Computed values

crystal & space group & system & method & remark & result \\
\hline
neptunium diantimonide (NpSb2) & Cmce & (110)-oriented surface, 8.6 Å thick & SOGGA & doubtful: it includes the strain energy of another functional's geometry & surface energy 0.88 J/m2 \\
Sr2As & I4/mmm & neutral Sr vacancy (9-fold site), 30-atom cell & PBEsol & doubtful: the moment doesn't fit the electron count, so bands are partly filled on this k-mesh & total magnetic moment per cell 0.518 Bohr magnetons; largest atomic spin magnetic moment 0.017 Bohr magnetons \\
orthorhombic antimony(III) sulfide & - & Se atom occupying a S lattice site (2-fold site), 1 of 24 replaced & rVV10 & - & substitutional energy 0.30 eV \\
GaAu & Pnma & - & r2SCAN & - & DOS within ~0.4 eV of E_F 0.241 states/eV per atom \\
GaBa2AsP(100) & Pmmn & 8.6 Å thick & rMS-RPBEl & doubtful: it includes the strain energy of another functional's geometry & surface energy 0.22 J/m2 \\
In6Zr & Fm-3m & - & r2SCAN+SOC & - & DOS within ~0.4 eV of E_F 0.519 states/eV per atom \\
AgRb2Br3 & Pnma & neutral Ag vacancy, 48 atoms per supercell & HSE06 & doubtful: the run may have ended in a false, metastable or unconverged electronic or spin state & computed largest energy gap near the Fermi level 3.975 eV; computed ε(lowest unoccupied) − ε(highest occupied) 0.000 eV; total magnetic moment per cell 0.275 Bohr magnetons; largest atomic spin magnetic moment 0.102 Bohr magnetons \\
Ag3Ca3As2Sb & P31m & neutral Ca vacancy, 27 atoms per supercell & r2SCAN & - & average outward relaxation of the first-neighbor shell around the defect -0.049 Å; max. displacement of host atoms 0.301 Å \\